Computed values

low-cristobalite SiO2(101) (single-silanol coverage: 4.9 nm⁻²), band of the O-H stretch of OH bonded to Hf and Si (one mode per cell) at the reacting site after the step O-H* + HfCp(NMe2)3 → O-Hf(NMe2)3* + CpH, 1.6 nm² cell; DFT-PBEsol (remark: not checked against measurements; the product may have lower forms; rough, from few k-points); in-plane IR intensity per cell (x + y) 170 km/mol